DFT results

According to r2SCAN, Mn2IrAu2 [I4/mmm] has an atomic volume of 15.5 A^3/atom.
At the HSE06 level, CsK5O2I2 [Cmmm] shows a theoretical energy gap of 2.00 eV.
According to r2SCAN, KLi2Be3P3 [P21/m] has an atomic volume of 17.5 A^3/atom.
According to r2SCAN+rVV10, CuCdBr3 [Cc] has a ρ_calc of 5.01 g/cm³ and an E_coh per atom of 2.69 eV per atom.
At the PBE level, lead iodide [C2] shows a ρ_calc of 5.21 g/cm³, an energy relative to competing phases of 81 meV atom⁻¹ and an E_coh per atom of 2.45 eV per atom. In experiments on PbI2 (P-3m1), the cohesive energy is 140.5 kcal/mol (298 K). In experiments on PbI2 (hexagonal (brucite type), P-3m1), the density is 6.16 g/cm³.
According to PBE0, CsGaF4 [P4/mmm] has a net magnetization of 0.00 μB per atom.
According to r2SCAN+rVV10, RbP4N7 [Pnma] has a shear modulus μ of 96 GPa and a tensile modulus of 235 GPa.
At the r2SCAN level, TiW4C5 [R-3m] shows a ρ_calc of 13.68 g/cm³, an energy relative to competing phases of 27 meV atom⁻¹, an E_coh per atom of 7.78 eV per atom and a Fermi-level density of states of 0.19 per eV per atom.